compound & symmetry & theory & magnetic moment per atom [μ_B/atom] \\
\hline
Cu14 Lu2 Ni3 & R-3m & r²SCAN & 0.0 \\